Calculated properties

LDA gives Pd6Te5S (R32) (remark: doubtful: it includes the strain energy of another functional's geometry) a ΔE_mix vs. P63/mmc PdTe and P63/mmc PdS of 27.09 meV per atom.
MS-PBEl predicts that Pd6TeS5 (R32) (remark: doubtful: it includes the strain energy of another functional's geometry) has a ΔE_mix vs. P63/mmc PdTe and P63/mmc PdS of 25.63 meV per atom.